Calculated properties

Q: What does r2SCAN+rVV10 give for Ga₂Te₅ (digallium pentatelluride) (#58)?
A: The bulk modulus K is 26 GPa.

Task: estimate the GGA-PBEsol result for Pd2InSb (P4/mmm).
Answer: bulk modulus K 127 GPa

Task: estimate the r²SCAN result for BaTiSi₂O₇ (#100).
Answer: bulk modulus K 119 GPa

Q: What does r²SCAN give for CaDy₃Ni₆P₆O₂ (#51)?
A: The bulk modulus K is 91 GPa.

Task: estimate the GGA-PBEsol result for La₄AlS₃ (#221).
Answer: bulk modulus K 73 GPa

Q: What does r2SCAN+rVV10 give for B₃AsSe₂ (#160)?
A: The bulk modulus K is 59 GPa.

Task: estimate the r2SCAN+rVV10 result for Hg₂SnS₄ (#121).
Answer: bulk modulus K 32 GPa

Q: What does r2SCAN+rVV10 give for zincblende beryllium oxide?
A: The bulk modulus K is 228 GPa.
Experiment gives BeO (P63mc) a bulk modulus of 220.1 GPa (298 K, isothermal).

Task: estimate the r²SCAN result for ScTi₃B₆ (#38).
Answer: bulk modulus K 221 GPa

Q: What does r²SCAN give for Hf₂CTe (#194)?
A: The bulk modulus K is 150 GPa.

Q: What does r2SCAN+rVV10 give for BeAl2SiN4 (I-4)?
A: The bulk modulus K is 224 GPa.

Task: estimate the GGA-PBEsol result for Zr₃AlC₃ (#194).
Answer: bulk modulus K 195 GPa

Q: What does r²SCAN give for AuCl (P42/ncm)?
A: The bulk modulus K is 12 GPa.

Task: estimate the r²SCAN result for MgSn6O12 (R-3).
Answer: bulk modulus K 125 GPa

Task: estimate the r²SCAN result for CaSc₃O₂N₂ (#65).
Answer: bulk modulus K 182 GPa

Q: What does r²SCAN give for Mo₃O₄ (#176)?
A: The bulk modulus K is 163 GPa.